DFT results

crystal	space group	case	method	remark	result
intermetallic SrCuZn₂In	Imm2, No. 44	-	DFT-r2SCAN	-	calculated E_gap 0.0 eV
RhCuGa2	I-4m2	on the lattice of CoCuGa2	DFT-r2SCAN	-	lowest zone-center optical phonon frequency (negative if imaginary) 117.4 cm^-1
cadmium hafnium oxide Cd₂HfO₄	C2/m, No. 12	+2.25% biaxial strain in the (001) plane, other dimensions held	DFT-HSE06	without LO-TO splitting	top zone-centre optical mode 674 cm^-1
barium copper oxide Ba₂CuO₃	Immm, No. 71	+0.5% uniaxial strain along [001]	DFT-r2SCAN	-	volume 17 A^3/atom